DFT results

* SrCaO2 (space group P-4m2): RPA@r²SCAN alloy formation enthalpy from the F-43m parent compounds CaO and SrO 11.74 meV per atom
* cubic Ca3 O4 Sr1 (space group P-43m, #215): HSE06 (remark: doubtful: it includes the strain energy of another functional's geometry) alloy formation enthalpy from the F-43m parent compounds CaO and SrO 11.04 meV per atom